| Formula | Space group | Theory | Result |
|---|---|---|---|
| La2ScRuO6 (lanthanum scandium ruthenium oxide) | #123 | DFT-PBE | average DOS within approximately ±0.2 eV of the Fermi level 0.293 states/eV per atom |
| MgBiVO5 (magnesium bismuth vanadium oxide) | #14 | DFT-PBEsol | cell volume per atom 14 Å³ per atom |